First-principles data

SnZnBa (space group P6$_3$/mmc), (11$\bar{2}$0) facet, 9.3 Å thick layer
functional: r²SCAN+SOC
calculated energy band gap: 0.28 eV

SrLaCuTe3 (space group P21/m), (010) surface, 6.6 Å film
functional: PBEsol
surface formation energy: 0.64 J/m²